DFT-PBEsol run on AgF2H (space group R-3m, rhombohedral), (11-20)-oriented surface, film 5.5 angstroms in thickness finished: calculated band gap Eg = 2.00 eV
HISS run on LiNi2Si (space group Fm-3m, cubic), (1 1 0)-oriented surface, film 5.8 angstroms in thickness finished: calculated band gap Eg = 0.00 eV